Calculated properties

Q: What does harmonic transition-state theory on RPBE//rev-vdW-DF2 give for HCOOH(ads) → HCOO(ads) + H(ads) on Ru(0001) at a PhEt precoverage of 1.3 nm⁻² (1.59 nm² cell, PhEt: ethylbenzene)?
A: The log10 of the forward rate constant in s⁻¹ (200 °C) is 10.9, the log10 of the forward rate constant in s⁻¹ (300 °C) is 11.3, the log10 of the forward rate constant in s⁻¹ (400 °C) is 11.6 and the log10 of the backward rate constant in s⁻¹ (300 °C, per site at unit coverages) is 2.9.

Task: estimate the harmonic transition-state theory on r2SCAN+rVV10//rev-vdW-DF2 result for the elementary step *MoF5 + *SiH3 → *MoF4 + *SiH3F on the Mo(110) surface (remark: the same calculation in rev-vdW-DF2 missed its lab check on barriers; the path may rise further; only an estimate, as no saddle converged).
Answer: log10 of the forward rate constant in s⁻¹ (200 °C, per site at unit coverages) 6.6, log10 of the forward rate constant in s⁻¹ (300 °C, per site at unit coverages) 7.5, log10 of the forward rate constant in s⁻¹ (400 °C, per site at unit coverages) 8.0 and log10 of the backward rate constant in s⁻¹ (300 °C, per site at unit coverages) 1.2

Q: What does harmonic transition-state theory on RPBE//rev-vdW-DF2 give for the reaction Rh(acac)3* + H* → Rh(acac)2* + Hacac* on Rh(111) precovered with 5.1 H per nm² (1.57 nm² cell, Hacac: acetylacetone (enol), acac: acetylacetonate) (remark: the barrier may be too low, as DFT didn't follow the whole path; DFT didn't follow the whole path; may be too fast, as any rise to the separated fragments isn't counted)?
A: The log10 of the forward rate constant in s⁻¹ (200 °C, per site at unit coverages) is -1.1, the log10 of the forward rate constant in s⁻¹ (300 °C, per site at unit coverages) is 1.5 and the log10 of the forward rate constant in s⁻¹ (400 °C, per site at unit coverages) is 3.3.